low-density amorphous InGaZnO$_{4}$ (5.24 g/cm³), O atom (bonded to 2 In and 1 Ga at 1.81 to 2.12 Å), quenched, defect-free, sample ID 8 | r²SCAN (remark: such values missed their lab check; a learned potential made the glass) | C_Q (e²qQ/h) of ¹⁷O 5.50 MHz | electric field gradient asymmetry parameter 0.31